Relaxed structures from a DFT study of the reaction AlCl3 → AlCl2* + Cl* (dissociative adsorption) on bare Si(100), with buckled dimers (p(2×2))

They can include metastable forms, forms that only their symmetry keeps from distorting, and reference structures, such as a clean host or a free molecule. Many lattices were held, and may come from another functional. Learned potentials proposed many of the starting structures, and made any amorphous part.

A slab (1 Al, 3 Cl, 16 H and 56 Si atoms), relaxed in r2SCAN+rVV10 with the first 32 atoms held:
76
Lattice="10.8715 0 0 0 10.8715 0 0 0 27.5" pbc="T T F"
H 0.814 0.797 6.007
H 6.227 0.815 6
H 1.92 1.904 6.007
H 7.338 1.927 6
H 3.515 3.532 6.007
H 8.969 3.509 6
H 4.622 4.638 6.007
H 10.08 4.62 6
H 6.25 6.233 6.007
H 0.791 6.251 6
H 7.356 7.339 6.007
H 1.903 7.362 6
H 3.533 8.945 6
H 8.951 8.968 6.007
H 4.644 10.056 6
H 10.057 10.074 6.007
Si 0 0 6.928
Si 5.436 0 6.928
Si 2.718 2.718 6.928
Si 8.154 2.718 6.928
Si 0 5.436 6.928
Si 5.436 5.436 6.928
Si 2.718 8.154 6.928
Si 8.154 8.154 6.928
Si 4.077 1.359 8.287
Si 9.513 1.359 8.287
Si 1.359 4.077 8.287
Si 6.795 4.077 8.287
Si 4.077 6.795 8.287
Si 9.513 6.795 8.287
Si 1.359 9.513 8.287
Si 6.795 9.513 8.287
Si 8.129 0.026 9.632
Si 5.47 2.702 9.647
Si 10.839 2.736 9.649
Si 8.174 5.398 9.637
Si 0.051 8.113 9.629
Si 5.401 8.187 9.638
Si 2.725 5.444 9.654
Si 2.714 10.864 9.65
Si 6.779 6.775 10.887
Si 9.549 9.521 10.86
Si 1.347 1.376 10.955
Si 4.121 4.085 10.958
Si 6.798 1.362 11.082
Si 9.493 4.059 11.094
Si 1.379 6.78 11.082
Si 4.054 9.53 11.075
Si 8.165 8.165 12.112
Si 10.789 0.035 12.272
Si 2.725 2.741 12.261
Si 5.444 5.501 12.317
Si 5.407 0.024 12.457
Si 8.146 2.699 12.524
Si 0.046 5.379 12.457
Si 2.728 8.146 12.488
Si 9.451 6.798 13.634
Si 6.874 9.423 13.556
Si 1.288 9.562 13.74
Si 9.559 1.3 13.843
Si 4.066 1.498 13.772
Si 1.417 3.958 13.769
Si 6.632 4.021 13.803
Si 4.146 6.778 13.814
Si 1.979 0.782 14.505
Si 7.439 6.058 14.492
Si 10.097 8.838 14.5
Si 3.212 4.937 14.956
Si 5.94 7.793 15.002
Si 8.444 10.409 15.041
Si 0.392 2.315 15.152
Si 4.907 3.207 15.169
Al 6.767 9.437 16.741
Cl 2.583 5.564 16.834
Cl 5.187 10.854 16.917
Cl 7.638 8.655 18.486

A slab (1 Al, 3 Cl, 16 H and 56 Si atoms), relaxed in r2SCAN+rVV10 with the first 32 atoms held:
76
Lattice="10.8715 0 0 0 10.8715 0 0 0 27.5" pbc="T T F"
H 0.814 0.797 6.007
H 6.227 0.815 6
H 1.92 1.904 6.007
H 7.338 1.927 6
H 3.515 3.532 6.007
H 8.969 3.509 6
H 4.622 4.638 6.007
H 10.08 4.62 6
H 6.25 6.233 6.007
H 0.791 6.251 6
H 7.356 7.339 6.007
H 1.903 7.362 6
H 3.533 8.945 6
H 8.951 8.968 6.007
H 4.644 10.056 6
H 10.057 10.074 6.007
Si 0 0 6.928
Si 5.436 0 6.928
Si 2.718 2.718 6.928
Si 8.154 2.718 6.928
Si 0 5.436 6.928
Si 5.436 5.436 6.928
Si 2.718 8.154 6.928
Si 8.154 8.154 6.928
Si 4.077 1.359 8.287
Si 9.513 1.359 8.287
Si 1.359 4.077 8.287
Si 6.795 4.077 8.287
Si 4.077 6.795 8.287
Si 9.513 6.795 8.287
Si 1.359 9.513 8.287
Si 6.795 9.513 8.287
Si 2.72 0.004 9.647
Si 8.139 0.005 9.645
Si 5.481 2.669 9.635
Si 10.833 2.761 9.643
Si 2.711 5.445 9.647
Si 8.184 5.417 9.637
Si 0.029 8.113 9.643
Si 5.391 8.199 9.637
Si 1.339 1.395 10.925
Si 4.094 4.033 10.9
Si 6.787 6.806 10.871
Si 9.517 9.488 10.921
Si 6.817 1.34 11.09
Si 9.509 4.096 11.103
Si 1.366 6.778 11.083
Si 4.056 9.544 11.084
Si 10.861 -0.001 12.233
Si 5.471 5.416 12.168
Si 8.115 8.144 12.241
Si 2.704 2.744 12.266
Si 5.409 0.034 12.497
Si 8.168 2.707 12.494
Si 0.025 5.428 12.518
Si 2.695 8.175 12.465
Si 4.182 6.726 13.586
Si 6.638 4.03 13.739
Si 9.528 6.943 13.749
Si 1.219 9.536 13.748
Si 9.68 1.382 13.774
Si 4.081 1.54 13.779
Si 1.414 3.971 13.808
Si 6.792 9.435 13.752
Si 2.039 0.713 14.512
Si 7.538 6.016 14.486
Si 8.87 10.199 14.508
Si 3.365 4.892 14.795
Si 5.871 7.629 14.966
Si 0.466 2.293 15.222
Si 10.431 8.612 15.186
Si 5.011 3.17 15.256
Cl 2.991 5.898 16.775
Cl 3.278 9.399 16.916
Al 4.542 7.689 17.03
Cl 5.418 7.259 18.879

A slab (1 Al, 3 Cl, 16 H and 56 Si atoms), relaxed in r2SCAN+rVV10 with the first 32 atoms held:
76
Lattice="10.8715 0 0 0 10.8715 0 0 0 27.5" pbc="T T F"
H 0.814 0.797 6.007
H 6.227 0.815 6
H 1.92 1.904 6.007
H 7.338 1.927 6
H 3.515 3.532 6.007
H 8.969 3.509 6
H 4.622 4.638 6.007
H 10.08 4.62 6
H 6.25 6.233 6.007
H 0.791 6.251 6
H 7.356 7.339 6.007
H 1.903 7.362 6
H 3.533 8.945 6
H 8.951 8.968 6.007
H 4.644 10.056 6
H 10.057 10.074 6.007
Si 0 0 6.928
Si 5.436 0 6.928
Si 2.718 2.718 6.928
Si 8.154 2.718 6.928
Si 0 5.436 6.928
Si 5.436 5.436 6.928
Si 2.718 8.154 6.928
Si 8.154 8.154 6.928
Si 4.077 1.359 8.287
Si 9.513 1.359 8.287
Si 1.359 4.077 8.287
Si 6.795 4.077 8.287
Si 4.077 6.795 8.287
Si 9.513 6.795 8.287
Si 1.359 9.513 8.287
Si 6.795 9.513 8.287
Si 8.128 0.017 9.642
Si 5.478 2.673 9.638
Si 10.841 2.748 9.644
Si 8.188 5.406 9.635
Si 0.015 8.125 9.642
Si 5.401 8.191 9.637
Si 2.733 10.87 9.645
Si 2.714 5.446 9.651
Si 1.362 1.389 10.925
Si 4.105 4.043 10.915
Si 6.801 6.798 10.873
Si 9.505 9.51 10.921
Si 6.802 1.345 11.098
Si 9.502 4.072 11.1
Si 1.35 6.785 11.069
Si 4.073 9.544 11.083
Si 10.832 0.046 12.225
Si 5.48 5.431 12.194
Si 8.076 8.193 12.231
Si 2.708 2.753 12.27
Si 2.696 8.167 12.436
Si 5.418 0.02 12.518
Si 8.17 2.69 12.511
Si 0.024 5.412 12.491
Si 4.165 6.738 13.593
Si 9.435 6.846 13.701
Si 1.287 9.591 13.719
Si 9.609 1.284 13.789
Si 4.069 1.532 13.778
Si 1.401 3.974 13.806
Si 6.628 4 13.764
Si 6.858 9.481 13.786
Si 1.996 0.792 14.51
Si 7.422 6.027 14.492
Si 10.053 8.957 14.488
Si 3.339 4.906 14.797
Si 5.817 7.701 14.965
Si 8.517 10.517 15.142
Si 0.388 2.313 15.175
Si 4.971 3.173 15.238
Cl 2.964 5.883 16.777
Cl 3.175 9.37 16.923
Al 4.5 7.707 17.036
Cl 5.371 7.278 18.889

A slab (1 Al, 3 Cl, 16 H and 56 Si atoms), relaxed in r2SCAN+rVV10 with the first 32 atoms held:
76
Lattice="10.8715 0 0 0 10.8715 0 0 0 27.5" pbc="T T F"
H 0.814 0.797 6.007
H 6.227 0.815 6
H 1.92 1.904 6.007
H 7.338 1.927 6
H 3.515 3.532 6.007
H 8.969 3.509 6
H 4.622 4.638 6.007
H 10.08 4.62 6
H 6.25 6.233 6.007
H 0.791 6.251 6
H 7.356 7.339 6.007
H 1.903 7.362 6
H 3.533 8.945 6
H 8.951 8.968 6.007
H 4.644 10.056 6
H 10.057 10.074 6.007
Si 0 0 6.928
Si 5.436 0 6.928
Si 2.718 2.718 6.928
Si 8.154 2.718 6.928
Si 0 5.436 6.928
Si 5.436 5.436 6.928
Si 2.718 8.154 6.928
Si 8.154 8.154 6.928
Si 4.077 1.359 8.287
Si 9.513 1.359 8.287
Si 1.359 4.077 8.287
Si 6.795 4.077 8.287
Si 4.077 6.795 8.287
Si 9.513 6.795 8.287
Si 1.359 9.513 8.287
Si 6.795 9.513 8.287
Si 8.144 0.01 9.642
Si 5.478 2.679 9.639
Si 10.827 2.762 9.643
Si 2.707 5.445 9.641
Si 8.17 5.419 9.644
Si 0.039 8.111 9.639
Si 5.394 8.196 9.64
Si 2.725 10.864 9.646
Si 1.335 1.383 10.908
Si 4.094 4.058 10.902
Si 6.778 6.81 10.893
Si 9.531 9.493 10.904
Si 6.818 1.347 11.084
Si 9.497 4.091 11.105
Si 1.37 6.771 11.084
Si 4.057 9.53 11.093
Si 2.72 2.719 12.234
Si 5.454 5.418 12.211
Si 8.17 8.132 12.213
Si -0.001 10.868 12.234
Si 5.43 0.019 12.483
Si 8.153 2.709 12.508
Si 0.009 5.435 12.509
Si 2.697 8.157 12.485
Si 6.645 4.08 13.739
Si 4.16 6.74 13.702
Si 9.506 6.94 13.741
Si 6.847 9.429 13.703
Si 9.667 1.36 13.771
Si 4.081 1.51 13.763
Si 1.36 3.923 13.773
Si 1.207 9.507 13.765
Si 2.025 0.692 14.498
Si 3.429 4.685 14.523
Si 8.903 10.164 14.515
Si 7.614 5.97 14.743
Si 5.931 7.658 14.936
Si 0.451 2.267 15.217
Si 5.028 3.139 15.221
Si 10.443 8.563 15.218
Cl 7.893 5.678 16.923
Al 6.187 7.334 17.333
Cl 4.638 6.236 18.232
Cl 7.189 8.843 18.389

A slab (1 Al, 3 Cl, 16 H and 56 Si atoms), relaxed in r2SCAN+rVV10 with the first 32 atoms held:
76
Lattice="10.8715 0 0 0 10.8715 0 0 0 27.5" pbc="T T F"
H 0.814 0.797 6.007
H 6.227 0.815 6
H 1.92 1.904 6.007
H 7.338 1.927 6
H 3.515 3.532 6.007
H 8.969 3.509 6
H 4.622 4.638 6.007
H 10.08 4.62 6
H 6.25 6.233 6.007
H 0.791 6.251 6
H 7.356 7.339 6.007
H 1.903 7.362 6
H 3.533 8.945 6
H 8.951 8.968 6.007
H 4.644 10.056 6
H 10.057 10.074 6.007
Si 0 0 6.928
Si 5.436 0 6.928
Si 2.718 2.718 6.928
Si 8.154 2.718 6.928
Si 0 5.436 6.928
Si 5.436 5.436 6.928
Si 2.718 8.154 6.928
Si 8.154 8.154 6.928
Si 4.077 1.359 8.287
Si 9.513 1.359 8.287
Si 1.359 4.077 8.287
Si 6.795 4.077 8.287
Si 4.077 6.795 8.287
Si 9.513 6.795 8.287
Si 1.359 9.513 8.287
Si 6.795 9.513 8.287
Si 8.122 0.027 9.639
Si 5.47 2.681 9.636
Si 10.844 2.732 9.648
Si 2.697 5.463 9.63
Si 0.033 8.123 9.632
Si 2.747 10.848 9.648
Si 8.161 5.423 9.655
Si 5.41 8.191 9.651
Si 1.371 1.362 10.922
Si 4.092 4.079 10.873
Si 6.783 6.815 10.94
Si 9.52 9.52 10.878
Si 6.781 1.34 11.106
Si 9.471 4.042 11.082
Si 1.372 6.799 11.078
Si 4.102 9.542 11.11
Si 2.763 2.716 12.207
Si 5.407 5.441 12.226
Si 8.18 8.187 12.237
Si 0.033 10.822 12.219
Si 10.854 5.397 12.415
Si 8.107 2.689 12.531
Si 2.748 8.167 12.473
Si 5.443 0.038 12.582
Si 1.459 4.044 13.65
Si 4.154 6.727 13.712
Si 9.519 6.872 13.673
Si 1.335 9.594 13.72
Si 9.562 1.209 13.764
Si 3.937 1.476 13.812
Si 6.62 4.117 13.779
Si 6.835 9.372 13.837
Si 0.771 1.97 14.482
Si 7.458 6.159 14.502
Si 8.939 9.997 14.677
Si 2.977 5.175 15.035
Si 2.297 0.388 15.141
Si 4.72 3.378 15.052
Si 5.834 7.672 15.126
Si 10.718 8.34 15.06
Al 1.213 6.429 16.491
Cl 10.494 4.994 16.694
Cl 5.331 2.827 16.951
Cl 2 7.344 18.21

A slab (1 Al, 3 Cl, 16 H and 56 Si atoms), relaxed in r2SCAN+rVV10 with the first 32 atoms held:
76
Lattice="10.8715 0 0 0 10.8715 0 0 0 27.5" pbc="T T F"
H 0.814 0.798 6.007
H 6.227 0.815 6
H 1.92 1.904 6.007
H 7.338 1.927 6
H 3.515 3.532 6.007
H 8.969 3.509 6
H 4.622 4.638 6.007
H 10.08 4.62 6
H 6.25 6.233 6.007
H 0.791 6.251 6
H 7.356 7.339 6.007
H 1.903 7.362 6
H 3.533 8.945 6
H 8.951 8.968 6.007
H 4.644 10.056 6
H 10.057 10.074 6.007
Si 0 0 6.928
Si 5.436 0 6.928
Si 2.718 2.718 6.928
Si 8.154 2.718 6.928
Si 0 5.436 6.928
Si 5.436 5.436 6.928
Si 2.718 8.154 6.928
Si 8.154 8.154 6.928
Si 4.077 1.359 8.287
Si 9.513 1.359 8.287
Si 1.359 4.077 8.287
Si 6.795 4.077 8.287
Si 4.077 6.795 8.287
Si 9.513 6.795 8.287
Si 1.359 9.513 8.287
Si 6.795 9.513 8.287
Si 5.478 2.664 9.63
Si 10.844 2.757 9.645
Si 8.192 5.418 9.636
Si 2.696 5.455 9.636
Si 0.023 8.114 9.649
Si 5.395 8.199 9.636
Si 2.722 0.007 9.651
Si 8.145 10.867 9.652
Si 1.342 1.394 10.944
Si 4.072 4.032 10.864
Si 6.795 6.81 10.868
Si 9.508 9.472 10.948
Si 6.815 1.335 11.087
Si 9.531 4.104 11.1
Si 1.364 6.787 11.09
Si 4.054 9.54 11.081
Si 5.435 5.419 12.104
Si 10.865 10.864 12.248
Si 2.686 2.789 12.271
Si 8.087 8.139 12.292
Si 5.419 0.013 12.498
Si 8.19 2.7 12.463
Si 0.035 5.435 12.54
Si 2.709 8.17 12.472
Si 6.711 4.122 13.624
Si 4.176 6.684 13.564
Si 4.035 1.501 13.733
Si 9.669 1.372 13.768
Si 9.55 6.947 13.797
Si 6.745 9.41 13.819
Si 1.231 9.529 13.771
Si 1.457 4.028 13.862
Si 1.984 0.73 14.521
Si 7.514 6.118 14.474
Si 8.828 10.202 14.511
Si 4.905 3.348 14.928
Si 3.257 5.094 15.047
Si 5.792 7.608 15.047
Si 0.445 2.319 15.198
Si 10.416 8.649 15.187
Cl 5.597 2.721 16.776
Al 4.039 6.792 16.761
Cl 2.715 8.469 16.832
Cl 4.799 6.102 18.593

A slab (1 Al, 3 Cl, 16 H and 56 Si atoms), relaxed in r2SCAN+rVV10 with the first 32 atoms held:
76
Lattice="10.8715 0 0 0 10.8715 0 0 0 25" pbc="T T F"
H 0.814 0.797 6.007
H 6.227 0.815 6
H 1.92 1.904 6.007
H 7.338 1.927 6
H 3.515 3.532 6.007
H 8.969 3.509 6
H 4.622 4.638 6.007
H 10.08 4.62 6
H 6.25 6.233 6.007
H 0.791 6.251 6
H 7.356 7.339 6.007
H 1.903 7.362 6
H 3.533 8.945 6
H 8.951 8.968 6.007
H 4.644 10.056 6
H 10.057 10.074 6.007
Si 0 0 6.928
Si 5.436 0 6.928
Si 2.718 2.718 6.928
Si 8.154 2.718 6.928
Si 0 5.436 6.928
Si 5.436 5.436 6.928
Si 2.718 8.154 6.928
Si 8.154 8.154 6.928
Si 4.077 1.359 8.287
Si 9.513 1.359 8.287
Si 1.359 4.077 8.287
Si 6.795 4.077 8.287
Si 4.077 6.795 8.287
Si 9.513 6.795 8.287
Si 1.359 9.513 8.287
Si 6.795 9.513 8.287
Si 8.145 0.009 9.643
Si 5.472 2.682 9.639
Si 10.838 2.756 9.643
Si 8.167 5.423 9.644
Si 2.698 5.455 9.642
Si 0.046 8.108 9.64
Si 5.398 8.186 9.643
Si 2.73 10.858 9.644
Si 1.349 1.376 10.914
Si 4.087 4.066 10.896
Si 6.779 6.805 10.914
Si 9.537 9.488 10.897
Si 6.808 1.346 11.085
Si 9.508 4.1 11.089
Si 1.373 6.781 11.108
Si 4.053 9.516 11.088
Si 2.693 2.756 12.225
Si 5.398 5.46 12.225
Si 8.16 8.153 12.228
Si 0 10.865 12.228
Si 8.171 2.71 12.477
Si -0.001 5.432 12.518
Si 2.723 8.153 12.517
Si 5.444 10.854 12.476
Si 4.009 1.426 13.702
Si 6.727 4.144 13.703
Si 9.658 1.355 13.752
Si 1.395 3.959 13.767
Si 4.194 6.757 13.768
Si 9.52 6.952 13.769
Si 6.799 9.366 13.751
Si 1.202 9.504 13.768
Si 1.938 0.712 14.5
Si 7.439 6.216 14.499
Si 8.849 10.176 14.5
Si 4.811 3.341 14.792
Si 3.132 5.02 14.967
Si 0.416 2.312 15.185
Si 5.84 7.739 15.186
Si 10.424 8.601 15.221
Cl 5.168 2.977 16.921
Al 3.446 4.701 17.378
Cl 2 3.599 18.424
Cl 4.557 6.14 18.424

A slab (1 Al, 3 Cl, 16 H and 56 Si atoms), relaxed in r2SCAN+rVV10 with the first 32 atoms held:
76
Lattice="10.8715 0 0 0 10.8715 0 0 0 25" pbc="T T F"
H 0.814 0.797 6.007
H 6.227 0.815 6
H 1.92 1.904 6.007
H 7.338 1.927 6
H 3.515 3.532 6.007
H 8.969 3.509 6
H 4.622 4.638 6.007
H 10.08 4.62 6
H 6.25 6.233 6.007
H 0.791 6.251 6
H 7.356 7.339 6.007
H 1.903 7.362 6
H 3.533 8.945 6
H 8.951 8.968 6.007
H 4.644 10.056 6
H 10.057 10.074 6.007
Si 0 0 6.928
Si 5.436 0 6.928
Si 2.718 2.718 6.928
Si 8.154 2.718 6.928
Si 0 5.436 6.928
Si 5.436 5.436 6.928
Si 2.718 8.154 6.928
Si 8.154 8.154 6.928
Si 4.077 1.359 8.287
Si 9.513 1.359 8.287
Si 1.359 4.077 8.287
Si 6.795 4.077 8.287
Si 4.077 6.795 8.287
Si 9.513 6.795 8.287
Si 1.359 9.513 8.287
Si 6.795 9.513 8.287
Si 8.147 0.005 9.648
Si 5.477 2.674 9.636
Si 10.838 2.757 9.643
Si 8.173 5.422 9.642
Si 2.696 5.456 9.639
Si 0.04 8.112 9.645
Si 5.395 8.191 9.641
Si 2.727 10.862 9.645
Si 1.346 1.38 10.918
Si 4.087 4.06 10.878
Si 6.784 6.81 10.899
Si 9.535 9.489 10.919
Si 6.811 1.339 11.09
Si 9.512 4.101 11.093
Si 1.372 6.783 11.105
Si 4.049 9.52 11.089
Si 0.002 0.003 12.247
Si 2.701 2.76 12.22
Si 5.41 5.449 12.187
Si 8.142 8.152 12.246
Si 8.173 2.71 12.477
Si 0.01 5.433 12.523
Si 2.718 8.153 12.514
Si 5.434 10.856 12.484
Si 4.013 1.451 13.701
Si 6.703 4.132 13.676
Si 4.205 6.738 13.718
Si 9.659 1.372 13.77
Si 1.407 3.955 13.774
Si 9.52 6.944 13.774
Si 6.772 9.364 13.773
Si 1.209 9.506 13.784
Si 1.955 0.711 14.513
Si 7.447 6.187 14.481
Si 8.825 10.193 14.486
Si 4.894 3.27 14.915
Si 3.206 4.979 14.935
Si 0.427 2.319 15.212
Si 5.826 7.695 15.182
Si 10.391 8.628 15.198
Cl 5.522 2.674 16.8
Al 2.915 5.873 17.162
Cl 2.397 7.897 17.318
Cl 3.094 4.783 18.924

A slab (1 Al, 3 Cl, 16 H and 56 Si atoms), relaxed in r2SCAN+rVV10 with the first 32 atoms held:
76
Lattice="10.8715 0 0 0 10.8715 0 0 0 25" pbc="T T F"
H 0.814 0.797 6.007
H 6.227 0.815 6
H 1.92 1.904 6.007
H 7.338 1.927 6
H 3.515 3.532 6.007
H 8.969 3.509 6
H 4.622 4.638 6.007
H 10.08 4.62 6
H 6.25 6.233 6.007
H 0.791 6.251 6
H 7.356 7.339 6.007
H 1.903 7.362 6
H 3.533 8.945 6
H 8.951 8.968 6.007
H 4.644 10.056 6
H 10.057 10.074 6.007
Si 0 0 6.928
Si 5.436 0 6.928
Si 2.718 2.718 6.928
Si 8.154 2.718 6.928
Si 0 5.436 6.928
Si 5.436 5.436 6.928
Si 2.718 8.154 6.928
Si 8.154 8.154 6.928
Si 4.077 1.359 8.287
Si 9.513 1.359 8.287
Si 1.359 4.077 8.287
Si 6.795 4.077 8.287
Si 4.077 6.795 8.287
Si 9.513 6.795 8.287
Si 1.359 9.513 8.287
Si 6.795 9.513 8.287
Si 2.72 0.004 9.648
Si 8.139 0.004 9.645
Si 5.482 2.668 9.635
Si 10.833 2.761 9.644
Si 2.711 5.445 9.647
Si 8.183 5.417 9.637
Si 0.029 8.112 9.643
Si 5.391 8.199 9.638
Si 1.339 1.396 10.927
Si 4.094 4.033 10.899
Si 6.787 6.805 10.873
Si 9.516 9.486 10.922
Si 6.817 1.339 11.091
Si 9.508 4.095 11.104
Si 1.366 6.778 11.084
Si 4.056 9.545 11.086
Si 5.47 5.414 12.17
Si 8.116 8.141 12.244
Si 10.861 10.868 12.233
Si 2.705 2.745 12.267
Si 5.409 0.033 12.498
Si 8.167 2.707 12.494
Si 0.025 5.427 12.519
Si 2.695 8.174 12.466
Si 4.182 6.726 13.586
Si 6.637 4.029 13.741
Si 1.219 9.536 13.75
Si 9.681 1.381 13.772
Si 4.081 1.54 13.78
Si 1.415 3.972 13.811
Si 9.53 6.94 13.754
Si 6.793 9.435 13.752
Si 2.039 0.714 14.513
Si 7.538 6.014 14.487
Si 8.872 10.198 14.506
Si 3.367 4.893 14.799
Si 5.872 7.629 14.967
Si 0.465 2.293 15.223
Si 10.433 8.612 15.189
Si 5.011 3.168 15.261
Cl 2.998 5.899 16.781
Cl 3.272 9.402 16.905
Al 4.54 7.696 17.029
Cl 5.419 7.283 18.882

A slab (1 Al, 3 Cl, 16 H and 56 Si atoms), relaxed in r2SCAN+rVV10 with the first 32 atoms held:
76
Lattice="10.8715 0 0 0 10.8715 0 0 0 25" pbc="T T F"
H 0.814 0.797 6.007
H 6.227 0.815 6
H 1.92 1.904 6.007
H 7.338 1.927 6
H 3.515 3.532 6.007
H 8.969 3.509 6
H 4.622 4.638 6.007
H 10.08 4.62 6
H 6.25 6.233 6.007
H 0.791 6.251 6
H 7.356 7.339 6.007
H 1.903 7.362 6
H 3.533 8.945 6
H 8.951 8.968 6.007
H 4.644 10.056 6
H 10.057 10.074 6.007
Si 0 0 6.928
Si 5.436 0 6.928
Si 2.718 2.718 6.928
Si 8.154 2.718 6.928
Si 0 5.436 6.928
Si 5.436 5.436 6.928
Si 2.718 8.154 6.928
Si 8.154 8.154 6.928
Si 4.077 1.359 8.287
Si 9.513 1.359 8.287
Si 1.359 4.077 8.287
Si 6.795 4.077 8.287
Si 4.077 6.795 8.287
Si 9.513 6.795 8.287
Si 1.359 9.513 8.287
Si 6.795 9.513 8.287
Si 8.128 0.017 9.643
Si 5.478 2.673 9.638
Si 10.842 2.746 9.646
Si 8.189 5.405 9.636
Si 0.014 8.126 9.642
Si 5.403 8.189 9.64
Si 2.733 10.868 9.646
Si 2.714 5.447 9.65
Si 1.361 1.386 10.928
Si 4.107 4.046 10.912
Si 6.805 6.796 10.879
Si 9.504 9.509 10.922
Si 6.801 1.344 11.101
Si 9.502 4.069 11.103
Si 1.349 6.784 11.07
Si 4.074 9.543 11.086
Si 10.834 0.04 12.231
Si 5.485 5.425 12.196
Si 8.082 8.19 12.237
Si 2.713 2.751 12.265
Si 2.697 8.163 12.438
Si 5.42 0.016 12.523
Si 8.171 2.685 12.516
Si 0.027 5.409 12.492
Si 4.168 6.732 13.592
Si 9.44 6.842 13.708
Si 1.291 9.587 13.727
Si 9.608 1.276 13.795
Si 4.069 1.53 13.779
Si 1.405 3.966 13.803
Si 6.63 3.997 13.77
Si 6.867 9.481 13.791
Si 1.994 0.792 14.518
Si 7.425 6.025 14.495
Si 10.055 8.955 14.495
Si 3.341 4.902 14.797
Si 5.819 7.7 14.961
Si 0.385 2.313 15.178
Si 4.971 3.17 15.242
Si 8.516 10.515 15.162
Cl 2.957 5.885 16.771
Al 4.513 7.694 17.039
Cl 3.189 9.359 16.971
Cl 5.408 7.228 18.871

A slab (1 Al, 3 Cl, 16 H and 56 Si atoms), relaxed in r2SCAN+rVV10 with the first 32 atoms held:
76
Lattice="10.8715 0 0 0 10.8715 0 0 0 25" pbc="T T F"
H 0.814 0.797 6.007
H 6.227 0.815 6
H 1.92 1.904 6.007
H 7.338 1.927 6
H 3.515 3.532 6.007
H 8.969 3.509 6
H 4.622 4.638 6.007
H 10.08 4.62 6
H 6.25 6.233 6.007
H 0.791 6.251 6
H 7.356 7.339 6.007
H 1.903 7.362 6
H 3.533 8.945 6
H 8.951 8.968 6.007
H 4.644 10.056 6
H 10.057 10.074 6.007
Si 0 0 6.928
Si 5.436 0 6.928
Si 2.718 2.718 6.928
Si 8.154 2.718 6.928
Si 0 5.436 6.928
Si 5.436 5.436 6.928
Si 2.718 8.154 6.928
Si 8.154 8.154 6.928
Si 4.077 1.359 8.287
Si 9.513 1.359 8.287
Si 1.359 4.077 8.287
Si 6.795 4.077 8.287
Si 4.077 6.795 8.287
Si 9.513 6.795 8.287
Si 1.359 9.513 8.287
Si 6.795 9.513 8.287
Si 8.144 0.01 9.642
Si 5.478 2.679 9.639
Si 10.827 2.762 9.644
Si 2.707 5.446 9.642
Si 8.171 5.419 9.644
Si 0.039 8.111 9.64
Si 5.394 8.195 9.641
Si 2.726 10.864 9.647
Si 1.335 1.383 10.909
Si 4.095 4.058 10.904
Si 6.779 6.81 10.895
Si 9.53 9.492 10.906
Si 6.818 1.347 11.085
Si 9.497 4.092 11.107
Si 1.371 6.771 11.086
Si 4.058 9.529 11.094
Si 2.72 2.72 12.236
Si 5.456 5.418 12.214
Si 8.17 8.132 12.217
Si 0 10.868 12.235
Si 5.43 0.02 12.484
Si 8.153 2.708 12.509
Si 0.009 5.436 12.512
Si 2.699 8.157 12.487
Si 6.645 4.078 13.742
Si 4.164 6.741 13.705
Si 9.507 6.941 13.745
Si 6.848 9.43 13.706
Si 9.669 1.363 13.772
Si 4.08 1.51 13.764
Si 1.361 3.924 13.775
Si 1.208 9.507 13.768
Si 2.023 0.695 14.499
Si 3.43 4.686 14.523
Si 8.906 10.166 14.518
Si 7.617 5.966 14.749
Si 5.935 7.657 14.94
Si 0.451 2.27 15.223
Si 5.027 3.138 15.225
Si 10.445 8.564 15.223
Cl 7.894 5.673 16.929
Al 6.183 7.327 17.339
Cl 4.626 6.227 18.224
Cl 7.182 8.828 18.408

A slab (1 Al, 3 Cl, 16 H and 56 Si atoms), relaxed in r2SCAN+rVV10 with the first 32 atoms held:
76
Lattice="10.8715 0 0 0 10.8715 0 0 0 25" pbc="T T F"
H 0.814 0.798 6.007
H 6.227 0.815 6
H 1.92 1.904 6.007
H 7.338 1.927 6
H 3.515 3.532 6.007
H 8.969 3.509 6
H 4.622 4.638 6.007
H 10.08 4.62 6
H 6.25 6.233 6.007
H 0.791 6.251 6
H 7.356 7.339 6.007
H 1.903 7.362 6
H 3.533 8.945 6
H 8.951 8.968 6.007
H 4.644 10.056 6
H 10.057 10.074 6.007
Si 0 0 6.928
Si 5.436 0 6.928
Si 2.718 2.718 6.928
Si 8.154 2.718 6.928
Si 0 5.436 6.928
Si 5.436 5.436 6.928
Si 2.718 8.154 6.928
Si 8.154 8.154 6.928
Si 4.077 1.359 8.287
Si 9.513 1.359 8.287
Si 1.359 4.077 8.287
Si 6.795 4.077 8.287
Si 4.077 6.795 8.287
Si 9.513 6.795 8.287
Si 1.359 9.513 8.287
Si 6.795 9.513 8.287
Si 8.146 0.008 9.646
Si 5.478 2.676 9.64
Si 10.834 2.76 9.64
Si 8.166 5.425 9.642
Si 2.702 5.452 9.644
Si 0.045 8.11 9.643
Si 5.395 8.192 9.639
Si 2.729 10.861 9.642
Si 1.343 1.379 10.905
Si 4.094 4.062 10.895
Si 6.778 6.813 10.904
Si 9.538 9.49 10.908
Si 6.813 1.342 11.094
Si 9.501 4.099 11.087
Si 1.374 6.779 11.106
Si 4.054 9.524 11.085
Si 0.002 0.003 12.235
Si 2.703 2.74 12.217
Si 5.417 5.453 12.216
Si 8.153 8.154 12.234
Si 8.172 2.714 12.488
Si 10.861 5.435 12.512
Si 2.718 8.162 12.509
Si 5.441 10.852 12.484
Si 4.023 1.44 13.707
Si 1.365 3.931 13.745
Si 6.706 4.127 13.71
Si 4.225 6.791 13.742
Si 9.664 1.362 13.767
Si 9.507 6.947 13.773
Si 6.791 9.361 13.763
Si 1.203 9.507 13.773
Si 1.966 0.704 14.516
Si 7.439 6.183 14.526
Si 8.848 10.176 14.5
Si 3.255 4.903 14.75
Si 4.935 3.212 14.946
Si 0.428 2.305 15.219
Si 5.844 7.733 15.222
Si 10.419 8.6 15.219
Cl 2.977 5.2 16.93
Al 4.693 3.556 17.345
Cl 6.253 4.663 18.215
Cl 3.707 2.066 18.442
